Calculated properties

Task: estimate the HSE result for SrMgRh2Ge2 in P-3m1.
Answer: electronic density of states near the Fermi level (within about 0.2 eV) 0.473 states/eV per atom

Task: estimate the vdW-DF-C09 result for Ba4Cu in Pm-3m (cell parameters taken from Ba4Pt).
Answer: electronic density of states near the Fermi level (within about 0.2 eV) 0.973 states/eV per atom

Task: estimate the SCAN+rVV10 result for TiTaCr4 in F-43m (under biaxial strain of +2% in the (110) plane, other dimensions fixed).
Answer: electronic density of states near the Fermi level (within about 0.2 eV) 0.591 states/eV per atom, strain energy per atom 17.47 meV/atom and ⟨σ_∥⟩ (tension positive) 9.994 GPa

Task: estimate the LAK result for BaOsRuO6 in P312.
Answer: electronic density of states near the Fermi level (within about 0.2 eV) 0.552 states/eV per atom and maximum spin magnetic moment on a single atom 0.000 μ_B